Crystal; Space group; Method; Result
BiGaO3; I4/m; HSE; calculated E_g (direct) 3.28 eV
GeSi5; Cmc21; HSE06+D3; "calculated E_g (direct) 1.32 eV; bandgap calculated with spin–orbit coupling (SOC) 0.85 eV; ρ 2.96 g/cm³; formation energy ΔE_cp relative to the most competing phases 19 meV/atom"
Ca2BN2H; Pnma; r²SCAN; calculated E_g (direct) 3.64 eV
Ga2AlS4; P-3m1; HSE; "calculated E_g (direct) 2.65 eV; bandgap calculated with spin–orbit coupling (SOC) 2.44 eV"
Li2WO4·H2O; Pna21; HSE; "calculated E_g (direct) 6.70 eV; bandgap calculated with spin–orbit coupling (SOC) 6.63 eV"
InPaO4; C2/c; HSE; calculated E_g (direct) 4.62 eV
Bi2Cd3OF10; Pm; HSE; calculated E_g (direct) 3.98 eV
CsCaGeTe3; P-31m; HSE; "calculated E_g (direct) 2.47 eV; bandgap calculated with spin–orbit coupling (SOC) 2.05 eV"